Simulation summary

Task: estimate the DFT-r2SCAN result for cadmium on the yttrium site (Cd<sub>Y</sub>) (next to 1 Sn and 5 Te) in Y<sub>4</sub>SnTe<sub>4</sub> (space group C2/m) (doped with 8.33% cadmium).
Answer: near-Fermi-level density of states (DOS, window half-width ≈ 0.4 eV) 0.183 states/eV per atom

Task: estimate the SCAN result for V2WSi3Ge3 (space group C2).
Answer: near-Fermi-level density of states (DOS, window half-width ≈ 0.4 eV) 0.420 states/eV per atom

Q: What does DFT-HSE06 give for sodium on the niobium site (Na<sub>Nb</sub>) in Nb<sub>4</sub>N<sub>5</sub> (space group I4/m) (doped with 6.25% sodium)?
A: The near-Fermi-level density of states (DOS, window half-width ≈ 0.4 eV) is 0.113 states/eV per atom.

Task: estimate the DFT-r2SCAN result for ordered Hf<sub>0.2</sub>Ti<sub>0.8</sub>C (space group C2/m).
Answer: near-Fermi-level density of states (DOS, window half-width ≈ 0.4 eV) 0.137 states/eV per atom

Task: estimate the optB88-vdW result for ditantalum silicide (space group I4/mcm).
Answer: near-Fermi-level density of states (DOS, window half-width ≈ 0.4 eV) 0.595 states/eV per atom

Q: What does r2SCAN+SOC give for Nb4Ru (space group P-1)?
A: The near-Fermi-level density of states (DOS, window half-width ≈ 0.4 eV) is 0.741 states/eV per atom.

Q: What does optB86b-vdW give for a neutral H interstitial in La2Pt4GaAl3 (space group P-4m2) (40-atom cell)?
A: The near-Fermi-level density of states (DOS, window half-width ≈ 0.4 eV) is 0.667 states/eV per atom.

Q: What does DFT-HSE06 give for niobium on the titanium site (Nb<sub>Ti</sub>) in TiTaWAl (space group F-43m) (1/8 substitution) (remark: doubtful)?
A: The near-Fermi-level density of states (DOS, window half-width ≈ 0.4 eV) is 0.553 states/eV per atom.

Task: estimate the PBEsol+SOC result for neutral interstitial silicon (Si<sub>i</sub>) in U<sub>4</sub>Re<sub>7</sub>Si<sub>6</sub> (space group Im-3m) (34-atom host supercell).
Answer: near-Fermi-level density of states (DOS, window half-width ≈ 0.4 eV) 0.896 states/eV per atom

Task: estimate the HSE12s result for tantalum on the scandium site (Ta<sub>Sc</sub>) (14-fold site) in Sc<sub>3</sub>VRu<sub>4</sub> (space group P4/mmm) (1/12 substitution).
Answer: near-Fermi-level density of states (DOS, window half-width ≈ 0.4 eV) 0.303 states/eV per atom

Task: estimate the PBEsol+D3(BJ) result for a neutral magnesium monovacancy (V<sub>Mg</sub>) (12-fold site) in Ba<sub>2</sub>Mg<sub>17</sub> (space group R-3m) (38-atom host supercell).
Answer: near-Fermi-level density of states (DOS, window half-width ≈ 0.4 eV) 0.539 states/eV per atom

Task: estimate the DFT-PBEsol result for Ti<sub>2</sub>V<sub>3</sub>Al (space group Amm2).
Answer: near-Fermi-level density of states (DOS, window half-width ≈ 0.4 eV) 1.321 states/eV per atom, shear modulus (VRH average) 49.26 GPa, Hill-averaged Young's modulus 132.8 GPa, highest zone-center phonon frequency of the computed cell 378.2 cm^-1, isotropic Poisson ratio (VRH) 0.348 and longitudinal sound velocity v<sub>l</sub> (polycrystalline) 6.337 km/s

Task: estimate the DFT-r2SCAN result for chlorine on the oxygen site (Cl<sub>O</sub>) (4-fold site) in post-perovskite calcium iridate (1/18 substitution).
Answer: near-Fermi-level density of states (DOS, window half-width ≈ 0.4 eV) 0.512 states/eV per atom

Q: What does vdW-DF-C09 give for Au<sub>4</sub>Si (space group C222<sub>1</sub>)?
A: The near-Fermi-level density of states (DOS, window half-width ≈ 0.4 eV) is 0.149 states/eV per atom.

Task: estimate the r2SCAN+rVV10 result for a neutral cobalt monovacancy (V<sub>Co</sub>) (site 2 of 5) in Co<sub>7</sub>Ge (space group Pmm2) (32-atom host supercell).
Answer: near-Fermi-level density of states (DOS, window half-width ≈ 0.4 eV) 0.819 states/eV per atom, spin polarisation of the electronic states near the Fermi level -63.24 %, total spin moment m<sub>s</sub> of the cell 46.52 μB and largest atomic spin magnetic moment 1.981 μB

Task: estimate the DFT (LDA) result for a neutral zirconium-on-copper antisite defect (Zr<sub>Cu</sub>) in Zr<sub>3</sub>PdCu<sub>2</sub>Al<sub>3</sub> (space group P31m) (27-atom host supercell).
Answer: near-Fermi-level density of states (DOS, window half-width ≈ 0.4 eV) 0.638 states/eV per atom